Calculated properties

Compound	Space group	Case	Theory	Remark	Result
Sc6AsPS4	C2/m	-	HSE06	-	DOS within ~0.4 eV of EF 0.357 states/eV per atom
SnMo3S2Se6	P3m1	-	r2SCAN+rVV10	-	DOS within ~0.4 eV of EF 0.168 states/eV per atom
Fe6AlGaSi4	I4/mmm	+3% axial strain along [001] at fixed cross-section	rSCAN	-	DOS within ~0.4 eV of EF 0.583 states/eV per atom
TaRe3S4Se4	P3m1	-	rVV10	-	DOS within ~0.4 eV of EF 0.748 states/eV per atom; near-EF spin polarization 4.89 %; Voigt–Reuss–Hill shear modulus 13.97 GPa; modulus of elasticity (Hill average) 38.19 GPa; second-order elastic constant C11 98.96 GPa; second-order elastic constant C12 83.88 GPa
BePbSb2	I-42d	-	PBEsol+D3(BJ)	-	DOS within ~0.4 eV of EF 0.177 states/eV per atom
Ga4AlBN2As4	Cm	-	HSEsol	-	DOS within ~0.4 eV of EF 0.046 states/eV per atom; ΔE_mix vs. P3m1 Ga2AlNAs2 and P3m1 Ga2BNAs2 20.62 meV/atom
NbWMo3	Cmcm	-	optB86b-vdW	-	DOS within ~0.4 eV of EF 0.500 states/eV per atom
Sr3MgAg2	P4/mmm	-	r2SCAN+SOC	-	DOS within ~0.4 eV of EF 0.761 states/eV per atom
Ti2MoWGe4Si4	C222	-	r2SCAN	-	DOS within ~0.4 eV of EF 0.333 states/eV per atom
WV4	P-1	-	PBEsol	-	DOS within ~0.4 eV of EF 1.350 states/eV per atom; max. Γ phonon freq. (computed cell) 266.2 1/cm
Ag4Se3	I41/amd	-	N12	-	DOS within ~0.4 eV of EF 0.385 states/eV per atom
ZrTaV10	C2/m	-	r2SCAN+SOC	-	DOS within ~0.4 eV of EF 1.557 states/eV per atom
Mg4Au4AlGa3	P-43m	-	PBEsol	-	DOS within ~0.4 eV of EF 0.376 states/eV per atom; max. Γ phonon freq. (computed cell) 281.9 1/cm; ΔE_mix vs. F-43m MgAuGa and F-43m MgAuAl -1.346 meV/atom
Mg4Pd6SbAs	C2/m	-	SOGGA11	-	DOS within ~0.4 eV of EF 0.368 states/eV per atom; ΔE_mix vs. P-3m1 Mg2Pd3Sb and P-3m1 Mg2Pd3As 0.071 meV/atom
InGa2N2Sb	Imm2	-	HSE06	-	DOS within ~0.4 eV of EF 0.144 states/eV per atom
Zr2VN3	C2/m	-	LDA	-	DOS within ~0.4 eV of EF 0.526 states/eV per atom; near-EF spin polarization 23.74 %; maximum site-projected spin moment 1.125 μB
Ca2RuPtO6	C2/m	-	r2SCAN	-	DOS within ~0.4 eV of EF 0.130 states/eV per atom; near-EF spin polarization -64.92 %; maximum site-projected spin moment 1.509 μB; ΔE_mix vs. Cmcm CaPtO3 and Cmcm CaRuO3 -27.12 meV/atom
FeCu3Si6N6	P-31m	-	MVS	-	DOS within ~0.4 eV of EF 0.704 states/eV per atom
SrHg2Al2	Fmmm	-	SCAN	-	DOS within ~0.4 eV of EF 0.361 states/eV per atom
Ta2AlW6Ti3	Imm2	-	r2SCAN+SOC	-	DOS within ~0.4 eV of EF 0.882 states/eV per atom
Cr2Ru	Fd-3m	-	WC	-	DOS within ~0.4 eV of EF 0.806 states/eV per atom
ZrTiTa4Mo6	C2/m	-	PBEsol	-	DOS within ~0.4 eV of EF 0.995 states/eV per atom; Voigt–Reuss–Hill shear modulus 53.05 GPa; modulus of elasticity (Hill average) 147.2 GPa; ν_VRH 0.388; aggregate compressional wave velocity VP 4.884 km s⁻¹; transverse elastic wave velocity in the polycrystal 2.090 km s⁻¹
CaAg2Se4	I41/a	-	r2SCAN	doubtful: the average over energy may be far from the value at the Fermi level itself, and can even change the other way	DOS within ~0.4 eV of EF 0.286 states/eV per atom
titanium monotelluride	Pnma	-	PBEsol	-	DOS within ~0.4 eV of EF 0.736 states/eV per atom